Simulation summary

| compound | symmetry | system | theory | magnetic moment per atom [μ_B/atom] |
|---|---|---|---|---|
| Sc3Co2Pd | P4/mmm | - | DFT-r2SCAN | 0.2 |
| CrRuP2 | Pmc21, No. 26 | (110)-oriented surface, slab thickness = 8.1 Å | DFT-HSE06 | 0.8 |
| La3CoGa3Ge2 | P-62m | - | DFT-r2SCAN | 0.1 |
| CoFe6 | R-3, No. 148 | (11-20)-oriented surface, slab thickness = 15.7 Å | DFT (LDA) | 2.3 |